Calculated properties

crystal, symmetry, system, theory, remark, result, experiment
CaHSBr(11-20) surface, P63mc, film thickness 8.7 Å, r2SCAN+SOC, -, CBM depth below vacuum 2.00 eV, -
beta-SrHN(0 1 0) surface, -, film thickness 9.7 Å, DFT-r2SCAN, -, specific surface energy 0.85 J m⁻², -
CaPdNiP2, I-4m2, "(100) surface, 6.0 Å film", HISS, doubtful: it includes the strain energy of another functional's geometry, specific surface energy 1.10 J m⁻², -
Sc-Zr-Rh compound ScZr5Rh6, Cmmm, -, DFT-HSE06, doubtful: it includes the strain energy of another functional's geometry, enthalpy of formation -0.97 eV per atom, -
calcium indium oxide (CaIn2O4), Cmcm, "neutral O vacancy (next to 2 Ca and 3 In), periodic cell with 28 atoms", DFT-HSE06, doubtful, calculated widest gap in the density of states around EF 1.525 eV, "undoped CaIn2O4 (Pnma): band gap = 3.2 eV (powder, approximate, RuO2-loaded photocatalyst)"
Mg-Pt-Ni compound MgPt4Ni4, I4/mmm, -, DFT-r2SCAN, doubtful, elastic constant C44 126.8 GPa; highest phonon frequency at q = 0 for the cell used in the calculation 359.8 1/cm; ν (Hill average) 0.306; aggregate compressional wave velocity VP 4.639 km s⁻¹; polycrystalline transverse sound velocity 2.451 km s⁻¹; θD from elastic constants 343.9 K, -
Ir-Pt compound Ir3Pt, I4/mmm, -, DFT-PBEsol, -, mean atomic volume 14.3 Å³/atom, -
Rh-Pt-Al compound RhPt2Al4, C2/m, -, SG4, -, mean atomic volume 15.0 Å³/atom, -
Th2Ge, I4/mcm, "(101) surface, 6.9 Å film", DFT-HSE06, -, calculated band-gap energy 0.00 eV, -
tantalum tungsten molybdenum oxide (Ta2WMoO11), R3m, "two-dimensional crystal, 2 layers thick", optB88-vdW, -, cleaving energy 0.69 J m⁻², -
sodium silver bismuth bromide (NaAg2BiBr6), R3, "substitutional Zn on the Na site, substituted fraction x = 1/4", DFT-r2SCAN, -, substitution energy E_sub 3.26 eV, -
TbTl3, Pm-3m, "(111) surface, 5.4 Å film", DFT (LDA), not the ground state, spin polarization near the Fermi level -82.36 %; highest spin magnetic moment among all atomic sites 5.657 μB, -
ordered Ge0.75Si0.25(1 1 0) surface, I-42d, "hydrogen-terminated film, 7.9 Å thick", DFT-PBEsol, -, excess energy per unit surface area vs. the bulk and free H2 molecules 0.302 J m⁻², -
Y4AsSe3, Cmmm, "neutral Se vacancy (site 2 of 2), periodic cell with 32 atoms", DFT-PBEsol, -, electronic DOS in a window of about ±0.4 eV centered on the Fermi energy 0.432 states/eV per atom, -
La-In compound La5In3, I4/mcm, -, HISS, -, electronic DOS in a window of about ±0.4 eV centered on the Fermi energy 0.710 states/eV per atom, -
rubidium calcium chloride (RbCa2Cl5), Immm, "(1 0 0) slab, film thickness 4.2 Å", HSE12, -, calculated band-gap energy 6.30 eV, -
Ir-Rh-Al compound Ir2RhAl8, Immm, "(0 0 1) slab, film thickness 11.4 Å", DFT-HSE06, doubtful: it includes the strain energy of another functional's geometry, specific surface energy 1.85 J m⁻², -
V-Pt compound VPt3, -, "(001)-oriented film, ~9 Å slab cut parallel to {0001} of the hexagonal parent structure, with Ni occupying the outermost Pt sites", DFT-r2SCAN, doubtful, work function 4.56 eV, -
LiBaGaP2, C2/m, "(100) surface, 5.4 Å film", DFT-HSE06, -, average nearest-neighbor distance ⟨dNN⟩ 2.499 Å; slab thickness d between the centres of the outermost atoms 3.427 Å; separation of the closest pair of atoms 2.242 Å, -
barium calcium zinc arsenide (BaCaZnAs2), Cmc21, "(1 1 0) slab, film thickness 4.2 Å", DFT-r2SCAN, -, CBM depth below vacuum 1.76 eV, -
BeCdGe2P4, I-4, "substitutional Pb on the Ge site (site 1 of 2), substituted fraction x = 1/10", DFT-PBEsol, -, calculated widest gap in the density of states around EF 0.738 eV; calculated energy gap between occupied and unoccupied states 0.738 eV, -
PbCO2Cl, C2/m, "substitutional P on the C site, substituted fraction x = 1/8", TM, doubtful: it includes the strain energy of another functional's geometry, substitution energy E_sub 0.13 eV, -
Ti-Nb-Zn compound TiNbZn2, P4/mmm, -, DFT-PBEsol, -, electronic DOS in a window of about ±0.4 eV centered on the Fermi energy 0.722 states/eV per atom, -
KBaHgSb, F-43m, "(110) surface, 11.6 Å film", DFT-PBEsol, -, ionization potential 2.92 eV, -